surface reaction H2(a) → 2 H(a) on rhodium (211) precovered with 2.2 MeCp per square nanometre, slab area 1.78 × 10⁻¹⁴ cm² per cell by harmonic transition-state theory on optB88-vdW//rev-vdW-DF2 (remark: the same calculation in rev-vdW-DF2 missed its lab check on clean surfaces' barriers; an adsorbed state may be short-lived; it may split as it lands; no saddle, as the path falls straight to the products) → log10 of the forward rate constant in s⁻¹ (200 °C) 12.2, log10 of the forward rate constant in s⁻¹ (300 °C) 12.3, log10 of the forward rate constant in s⁻¹ (400 °C) 12.4
substitutional Cl on the O site in amorphous Ga-Zn-O (Ga:Zn = 2:1), mean over sites, Fermi level at the conduction band minimum, against ½Cl2 and ½O2 by HSE06 (relaxed in HSE06) (remark: a learned potential made the glass; not checked against measurements; some of its traps are shallow in r2SCAN, and may ionise in a larger cell) → formation energy (charge -1) 2.88 eV
amorphous oxide of In and Ga in the atomic ratio 1:1, O atom (bonded to 3 In and 1 Ga; 3.44 Å from the defect) at interstitial H (charge +1; as a hydroxyl; nearest metals Ga at 2.4 Å, Ga at 2.5 Å, In at 2.6 Å, In at 2.6 Å and In at 2.7 Å) by LAK on r2SCAN geometries (remark: such values missed their lab check; a learned potential made the glass) → quadrupole coupling C_Q of ¹⁷O 1.77 MHz
gaseous CF3CH2CHF2, name: 1,1,1,3,3-pentafluoropropane by binary-encounter-Bethe (BEB) theory on G0W0 levels//ωB97X-D3(BJ) (remark: not checked against measurements) → electron energy at the peak of the ionization cross section 111 eV
a free-standing (100) film of 6 cation layers cut from polar orthorhombic (Pca21) Hf0.5Zr0.5O2, polar axis c, Hf and Zr in alternate planes, 1×2 cell, bare, doped with 1 Ta for Hf and 1 N for O per 51 Å² cell, dopants in the middle layers by r2SCAN+rVV10 (remark: not checked against measurements; the doped film is only metastable) → shortest distance from Ta to N 1.95 Å, mean change in the bond vectors far from the dopants 0.02 Å
cobalt metal (space group No. 225), S interstitial defect, ferromagnetic, energetically preferred site, S with 6 Co neighbors by RPBE → shortest S-Co distance 2.05 Å, distance of S from the nearest ideal Co site 1.78 Å
alpha-quartz silicon(IV) oxide (space group No. 154), Cu interstitial defect paired with B on the Si site, total magnetic moment 0 μB for q = 0 and 1 μB for q = -1 by r2SCAN (remark: one charge is never the lowest (negative U); from an extrapolated curve; such values missed their lab check) → relaxation energy (charge -1, from the geometry of charge 0) 2.62 eV, Huang Rhys factor (charge -1, from the geometry of charge 0) 80
IGZO (space group No. 160), As on the Zn site, ordered host, 1×10²⁰ defects per cm³ in charge state +1, excluding free-carrier scattering by PBEsol (partly with r2SCAN force constants) + T-matrix and Boltzmann transport (remark: the same calculation in r2SCAN missed its lab check on dopants that give free carriers; the defect's scattering is probably a little low; the real, disordered material conducts heat much less well; rough, as it relaxed to another structure than r2SCAN's; that move may be an artifact of one k-point) → mean phonon-defect scattering rate from the force-constant change alone (0.5 THz) 0.26 ns⁻¹, mean phonon-defect scattering rate from the force-constant change alone (1 THz) 6.9 ns⁻¹
the gas-phase abstraction SiCl(CH3)3 + GeH3 → Si(CH3)3 + GeH3Cl by PW6B95-D3(BJ)//ωB97X-D3(BJ) (remark: the same calculation in ωB97M-V missed its lab check on activation energies) → activation enthalpy at 298 K (from separated reactants, doublet path) 99.3 kJ/mol
an adatom of Pd on free-standing monolayer GaS by rev-vdW-DF2 (remark: such values missed their lab check) → transition level above valence band (+1/0) 0.02 eV, transition level below conduction band (+1/0) 2.41 eV, transition level relative to the vacuum level (+1/0) -6.42 eV
Al3YN4 (space group No. 8), Ba on the Al site, chemically ordered alloy, 2a site, 4 N neighbors, mean bond length 1.96 Å, elemental reservoirs by r2SCAN with HSE06 band edges (remark: not converged with the cell's size; not checked against measurements) → formation energy with Fermi level in mid gap 2.91 eV, most stable charge with Fermi level in mid gap -1 e
H-terminated C(001)-2×1 diamond, reaction SiH3(g) + H* → SiH4(g) (abstraction by a radical) at a surface C atom, slab model with a 1.01 nm² lateral cell by RPBE//r2SCAN+rVV10 (remark: r2SCAN+rVV10 missed its lab check on barriers) → activation barrier (from the adsorbed state) 0.79 eV, transition-state energy (relative to the separated reactants) 0.87 eV, reverse barrier (from the adsorbed products) 0.19 eV, overall barrier (largest rise from any state to a later one, desorption included) 0.87 eV
interstitial Ir in amorphous GeSe, defect charge 0, energetically preferred site of each cell, arithmetic mean over cells by r2SCAN+rVV10 on r2SCAN geometries (remark: not checked against measurements; a learned potential made the glass; charge or spin leaves the guest in some cells; an electronic state is unsure) → solution energy (against bulk Ir) -0.63 eV, solution energy (against a free Ir atom) -8.20 eV
near-interface Si dangling bond with three C neighbours in SiO2 on the polar 4H-SiC surfaces, 0.8 Å into the 4H-SiC from interface 1, the Si face, (0001), of 4H-SiC against SiO2, total charge 0, reaction: among the atoms of Si-H + H2S, a step that breaks Si-H and S-H and forms Si-H, Si-S and O-H by RPBE (remark: one path at one site in one model; a more direct path may be much lower; not checked against measurements) → energy of the transition state relative to the neutral passivated site alone and H2S in the gas 2.93 eV
B substituting for W in amorphous Ta40W35Si25, unweighted average over sites by RPBE on r2SCAN geometries (remark: not checked against measurements; a learned potential made the glass; some hops don't start from their lowest state; only 2 sites gave a value; sites were chosen for an easy hop of the host's atom) → barrier to hop into a neighbouring W vacancy 0.96 eV
anatase titanium(IV) oxide (space group No. 141), Mn on the Ti site, total magnetic moment 2 μB for q = +1 and 3 μB for q = 0 by HSE06 (remark: the same atoms are lower as another defect; the spin is unsure; may be a broken-symmetry spin state; such barriers missed their lab check, and real ones can be far lower) → classical capture barrier from the configuration-coordinate curves (electron capture at charge +1) 0.60 eV
Ga adatom on a free-standing 1H-MoTe2 monolayer with a V_Te2 column vacancy (top and bottom Te of the same column missing) by HSE06+rVV10 on r2SCAN+rVV10 geometries (remark: not checked against measurements; leaving the opening costs more; at its deepest site the atom has taken the place of one Mo, which it pushed off) → barrier to pass through the sheet from its deepest site 1.29 eV
4H-carborundum, Au interstitial defect, 4H polytype, charge +2, spin 1/2, about Cs symmetry, nucleus: C with 3 Si at 1.83 to 1.84 Å and 1 Au at 2.10 Å, with the most spin by HSE06 → principal ¹³C hyperfine value (smallest in size) -5.35 MHz, principal ¹³C hyperfine value (middle in size) -5.91 MHz, principal ¹³C hyperfine value (largest in size) 95.9 MHz, core-polarization part of the isotropic ¹³C hyperfine coupling -39.8 MHz
WBr5 adsorbed on (112)-oriented, Si-terminated tetragonal WSi2 after prior adsorption of 6.4 Cl atoms/nm², slab area 1.24 × 10⁻¹⁴ cm² per cell by r2SCAN+rVV10//rev-vdW-DF2 (remark: the same calculation in rev-vdW-DF2 missed its lab check on clean surfaces; the surface itself rearranges; the layer rearranges into a higher form than its reference, and a lower one may exist; the layer has a lower arrangement that the search missed; may include a further rebuilding of the surface) → adsorption energy (negative if bound) -0.77 eV
F on O's site in amorphous Ga-Zn oxide (Ga:Zn = 1:1), at an O site originally bonded to Ga at 1.80 Å, Ga at 1.83 Å, Zn at 1.95 Å by HISS (remark: a learned potential made the glass; not checked against measurements; one site in one model) → Fermi level, counted upwards from the conduction band minimum, at which the ion takes two electrons and parts into a neutral O vacancy and a distant ion (charge +1) -0.17 eV
freestanding (211)-oriented antipolar Pbca Hf0.5Zr0.5O2 thin film with a thickness of 5 cation layers, hkl for a 10.0 × 5.2 × 5.1 Å cell, Hf/Zr planes alternating, 4 × (O → NH) per face per 90 Å² by r2SCAN on r2SCAN+rVV10 geometries (remark: not checked against measurements) → surface energy (mean of both faces, relative to the crystal and free NH3 and H2O at 0 K) 2.08 J/m², energy relative to the bulk monoclinic (P21/c) phase and free NH3 and H2O at 0 K 626.0 meV per cation, energy of the crystal that it was cut from relative to the bulk monoclinic (P21/c) phase 40.9 meV per cation, energy change from the bare film (per O replaced by NH, taking up NH3 and giving off H2O, negative if favorable) 1.086 eV
amorphous 3:1:1 indium-gallium-zinc oxide, In atom (bonded to 5 O; 2.75 Å from the defect) at an O vacancy (charge +2; the missing O was bonded to 3 In and 1 Zn; nearest metals In at 2.2 Å, In at 2.4 Å, Zn at 2.7 Å, In at 2.7 Å and Zn at 2.9 Å) by LAK on r2SCAN geometries (remark: such values missed their lab check, which had only other elements; a learned potential made the glass) → quadrupole coupling C_Q of ¹¹⁵In -271 MHz
A-type lanthanum sesquioxide, Zr on the La site paired with Ge on the La site, charge +2, atom: Zr with 6 O at 2.10 to 2.20 Å, part of the defect by r2SCAN → Bader charge of Zr (ground state) 2.62 e
bare InP(110), surface In atom (bonded to 3 P, and to C of the adsorbate; level with the adsorbate-free surface's top heavy atom) beside the adsorbed product of the step AlMe3 → AlMe2* + Me*, coverage 0.68 per nm² by r2SCAN ΔSCF on r2SCAN+rVV10 geometries (remark: its lab check passed, but had no case like this; the product may have lower forms) → core-level In 3d5/2 binding-energy shift (relative to the substrate's own line) -0.31 eV, initial-state part of the In 3d5/2 shift (relative to the substrate's own line) -0.60 eV, final-state (screening) part of the In 3d5/2 shift (relative to the substrate's own line) 0.29 eV
monoclinic gallium sesquioxide, Ge on the Ga site paired with Al on the Ga site, net charge +1, at one Ga lattice position having 6 O atoms 1.94 to 2.07 Å away and another having 4 O atoms 1.84 to 1.87 Å away by r2SCAN (remark: such values missed their lab check, which had only other elements) → initial-state Ga 2p binding-energy shift from the perfect crystal (mean over 2 atoms 2.7 Å from the defect's centre) 0.48 eV, initial-state Ga 2p binding-energy shift from the perfect crystal (one atom 4.0 Å from the defect's centre) 0.27 eV, initial-state Ga 2p binding-energy shift from the perfect crystal (one atom 4.1 Å from the defect's centre) 0.49 eV, initial-state Ga 2p binding-energy shift from the perfect crystal (one atom 4.3 Å from the defect's centre) 0.42 eV, initial-state Ga 2p binding-energy shift from the perfect crystal (one atom 4.5 Å from the defect's centre) 0.25 eV
diamond cubic elemental silicon (space group No. 227), Zn at a substitutional site paired with Sb at a substitutional site, total magnetic moment 1 μB for q = 0 and 0 μB for q = -1 by HSE06 (remark: such values missed their lab check) → emission width at 0 K (electron capture at charge 0) 0.15 eV
bare W(110) surface, one impact of a neutral 25 eV H atom, target at 0 K, bombarded at normal incidence, line of incidence 0.87 Å from W in the surface plane and 0.84 Å from W 2.1 Å beneath it, depth zero at the highest host atom, negative on the vacuum side by r2SCAN molecular dynamics (remark: one trajectory, not a mean; leaves out the loss to the electrons, which may be larger) → gain in potential energy (at 5.6 fs) -0.90 eV, gain in potential energy (at 6.5 fs) -0.75 eV, gain in potential energy (at 18.3 fs) 1.13 eV, gain in potential energy (at 31.6 fs) 2.40 eV, gain in potential energy (at 37.7 fs) 20.91 eV, gain in potential energy (at 43.8 fs) 2.93 eV
p(2×2)-O on Ir(111) at a quarter monolayer in fcc hollows, band of the C-H stretch of CH bonded to two C and Ru (the lower in wavenumber of 2 such; one mode per cell) at the reacting site after the step RuCp2 → C10H9Ru* + H* (RuCp2 dissociates at a C-H bond of a ring), computational cell 1.0 nm² in area by PBEsol (remark: the product may have lower forms) → mean length of the stretching bonds 1.099 Å
Si0.5Ge0.5(100)-2×1 with 1 ML of H (one on every dimer atom), Cl atom (in AlCl2; bonded to Al; one of 2 alike) of the adsorbed product of the step Si-H* + AlCl3 → Si-AlCl2* + HCl, surface coverage 0.82 nm⁻² by r2SCAN on r2SCAN+rVV10 geometries (remark: one random arrangement of the alloy; the product may have lower forms) → Bader charge of Cl (ground state) -0.80 e, Bader charge of Cl (with the core hole, counting its charge) 0.01 e, adsorbate's gain of Bader electrons with the core hole (which overstates the charge transfer) 0.37
transition state of the gas-phase protolysis MoH2(EtCp)2 + HCl → MoH(EtCp)2Cl + H2, on the singlet surface by ωB97X-D3(BJ) → magnitude of the imaginary frequency 645 cm-1, Mo-H distance (additional bond between the two reactants) 2.39 Å, Mo-H Mayer bond order (additional bond between the two reactants) 0.16, total Hirshfeld charge on the first reactant's atoms 0.56 e
ordered Sc0.125Al0.875N (space group No. 8), Bi on the Al site, alloy with ordered site occupancy, 2a crystallographic site with 4 adjacent nitrogen atoms, 1.91 Å away on average by r2SCAN → Bader charge of the Bi atom (defect charge +2) 1.90 e, Bader charge of the Bi atom (defect charge +1) 1.60 e, Bader charge of the Bi atom (defect charge 0) 1.42 e, Bader charge of the Bi atom (defect charge -1) 0.93 e, Bader charge of the Bi atom (defect charge -2) 0.43 e
amorphous oxide of In and Ga in the atomic ratio 1:5, O atom (bonded to 3 Ga; 2.73 Å from the defect) at an O vacancy (charge +2; the missing O was bonded to 3 Ga; nearest metals Ga at 2.2 Å, Ga at 2.3 Å, Ga at 2.3 Å, Ga at 3.4 Å and In at 3.4 Å) by r2SCAN (remark: not checked against measurements; a learned potential made the glass; without the cell's charged background, about 0.2 eV higher per unit of positive charge; with the core hole its sign may differ) → initial-state O 1s binding-energy shift (relative to its element's mean in the defect-free film) 0.74 eV, initial-state O 1s binding-energy shift (relative to the same atom without the defect) 0.60 eV